Simulation summary

We ran PBEsol with a finer k-mesh on r2SCAN+rVV10 geometries on a ferroelectric Pca2_1 HfO$_{2}$(001) film sandwiched between Mo(110) electrodes under short-circuit conditions (8 cation planes thick, bcc Mo strained to fit the film, abrupt single-domain model, polarization counted from cubic fluorite, with 1/2 O added and 1/2 H added for each outermost cation at its top interface, at the bottom electrode) (remark: the same calculation in r2SCAN+rVV10 missed its lab check; includes any change in the interface's bonding) and found that its change in the electron barrier on polarization switching (pointing away from the electrode minus toward it) is -0.51 eV.

We ran LDA on r2SCAN+rVV10 geometries on a ferroelectric Pca2_1 Hf$_{0.5}$Zr$_{0.5}$O$_{2}$(001) film sandwiched between Mo(110) electrodes under short-circuit conditions (8 cation planes thick, ordered alloy, bcc Mo strained to fit the film, abrupt single-domain model, polarization counted from cubic fluorite, with 1/6 O added for each outermost cation at its top interface, at the bottom electrode) (remark: the same calculation in r2SCAN+rVV10 missed its lab check; includes any change in the interface's bonding) and found that its change in the electron barrier on polarization switching (pointing away from the electrode minus toward it) is -0.03 eV.